When C10H28Cl4N4O4 (P-1) is calculated with r2SCAN+rVV10, the Bader partial charge averaged over C sites is 0.28 e, the Bader partial charge averaged over H sites is 0.20 e, the Bader partial charge averaged over O sites is -0.71 e, the Bader partial charge averaged over N sites is -0.65 e and the Bader partial charge averaged over Cl sites is -0.75 e. When ZnS2O6F2 (P-3) is calculated with r2SCAN+rVV10, the Bader partial charge averaged over Zn sites is 1.52 e, the Bader partial charge averaged over S sites is 4.11 e, the Bader partial charge averaged over O sites is -1.38 e and the Bader partial charge averaged over F sites is -0.72 e. When As2GeSr (I-42d) is calculated with r2SCAN+rVV10, the Bader partial charge averaged over Sr sites is 1.46 e, the Bader partial charge averaged over Ge sites is 0.49 e and the Bader partial charge averaged over As sites is -0.98 e. When C4H6Cl2N2OV (P-1) is calculated with r2SCAN+rVV10, the Bader partial charge averaged over V sites is 2.01 e, the Bader partial charge averaged over C sites is 0.54 e, the Bader partial charge averaged over O sites is -0.77 e, the Bader partial charge averaged over N sites is -1.40 e, the Bader partial charge averaged over H sites is 0.13 e and the Bader partial charge averaged over Cl sites is -0.66 e.